Task: estimate the r²SCAN result for Y₄O₄Se₃ (Amm2).
Answer: incompressibility 96 GPa

Q: What does r²SCAN give for La₃Mg₄Rh₄ intermetallic (Immm)?
A: The incompressibility is 75 GPa.

Q: What does r²SCAN give for MoRh₆In intermetallic (P4/mmm)?
A: The incompressibility is 244 GPa.

Q: What does r²SCAN+U give for nickel titanium tungsten oxide (NiTiWO₆) (P3̄1c)?
A: The incompressibility is 160 GPa.